Fe5IrPt2 in I4/mmm, no. 139 / r²SCAN / iron 3d occupation number per atom 6.6 / occupied Fe 3d band center relative to the Fermi level -3.32 eV / iridium 5d occupation number per atom 8.1 / occupied Ir 5d band center relative to the Fermi level -3.33 eV / platinum 5d occupation number per atom 9.0 / occupied Pt 5d band center relative to the Fermi level -4.12 eV
Ca2Ge2Ni3 in Pmma, no. 51 / r²SCAN / product of resistivity and electron mean free path along the least favourable axis 74.6 ×10⁻¹⁶ Ω m²
As4HfNi2Pd2Ti2 in Pm, no. 6 / r²SCAN / nearest-neighbour Ni–As distance 2.32 Å / nearest-neighbour Pd–As distance 2.47 Å / nearest-neighbour Ti–As distance 2.56 Å / nearest-neighbour Hf–As distance 2.69 Å
PuS2O9 in P-1 / r2SCAN+U / net magnetic moment μ 0.0 μB/atom
Cl6CsMnY in P312, no. 149 / r2SCAN+U+rVV10 / electric field gradient Vzz at Cs -5.28 ×10²¹ V/m² / asymmetry parameter η of the Cs EFG tensor 0.00 / unsigned quadrupole coupling constant (QCC) of Cs 0.438 MHz / highest-frequency Cs NQR line 0.094 MHz / electric field gradient Vzz at Y 0.51 ×10²¹ V/m² / asymmetry parameter η of the Y EFG tensor 0.00
AuCuPdSc in I-4m2, no. 119 / r²SCAN / electronic DOS at the Fermi energy 0.38 per eV per atom
Al2GaV in I4/mmm, no. 139 / r²SCAN / absorptive part ε2 of the interband dielectric function averaged from 800 to 2500 nm 16
C3Ge3Hf2Ti4 in C2/c, no. 15 / r²SCAN / cell volume per atom 14 Å3/atom
La4CSe3 in P2/c / r2SCAN+rVV10 / electronic DOS at the Fermi energy 0.41 per eV per atom
N3Sc2Sn3Ti4 in C2/c, no. 15, 119Sn Mössbauer spectrum / r²SCAN / mean isomer shift δ with respect to CaSnO3 or SnO2 2.04 mm/s
ScNi3Cu2 in P6/mmm / r²SCAN / average Sc Bader charge 1.68 e / average Ni Bader charge -0.35 e / average Cu Bader charge -0.32 e
Al4CaSc in F-43m, no. 216 / r²SCAN / volume-normalised absorption cross-section of a small spherical particle in water over 400–700 nm 12 μm²/μm³ / volume-normalised absorption cross-section of a small spherical particle in water over 700–1350 nm 6.1 μm²/μm³